{"compound": "methylated amorphous SiO2 with 2.8 Si-CH3/nm² and 1.4 OH/nm² (model of SiOCH)", "system": "reaction O-H* + Ru(acac)2(CO)2 → O-Ru(acac)(CO)2* + Hacac (Ru(acac)2(CO)2 = bis(acetylacetonato)dicarbonylruthenium) at a full inhibitor layer of acetic acid (bound by AcOH + OH* → C2H3O2* + H2O; 0.7 per nm²), 1.45 nm² cell", "method": "HSE06-D3(BJ)//r2SCAN+rVV10", "remark": "not checked against measurements; one patch of a glass that a learned potential made; the slab may have a lower form", "reaction energy with the products still adsorbed, referenced to the separated reactants [eV]": 0.47, "ΔE_rxn (separated reactants → separated products) [eV]": 1.36}
{"compound": "clean copper (111) surface", "system": "reaction [C4H9S]* + TiI4 → I* + [C4H9S]TiI3 at a full inhibitor layer of butanethiol (bound by BuSH → C4H9S* + ½ H2; 6.1 per nm²), less one molecule per cell,, 1.48 nm² cell", "method": "r2SCAN+rVV10", "remark": "not checked against measurements; the separated products may be too high", "ΔE_rxn (separated reactants → separated products) [eV]": -0.04}
{"compound": "clean TiN (100) facet", "system": "reaction C5H9O2* → C4H9* + CO2 at a full inhibitor layer of pivalic acid (bound by tBuCOOH → C5H9O2* + ½ H2; 3.9 per nm²), 1.78 nm² cell", "method": "optB88-vdW//r2SCAN+rVV10", "remark": "r2SCAN+rVV10 missed its lab check on layers' densities and losses", "ΔE_rxn (separated products) [eV]": 2.67}
{"compound": "amorphous Ta2O5 with 4.7 OH per nm², carrying the product of O-H* + Mo(C6H6)2 → O-Mo(C6H6)(C6H6·H)*", "system": "reaction Mo(C6H6)(C6H6·H)* + H2 → MoH(C6H6)* + C6H6·H2, 1.27 nm² cell", "method": "ωB97M-V//r2SCAN+rVV10", "remark": "not checked against measurements; one patch of a glass that a learned potential made; the slab has a lower form", "reaction energy with the products still adsorbed, referenced to the separated reactants [eV]": -0.50, "ΔE_rxn (separated reactants → separated products) [eV]": 1.61, "ΔE_r for non-interacting reactants going to non-interacting products, with the surface annealed [eV]": 1.25, "desorption energy of the gaseous by-product [eV]": 2.11}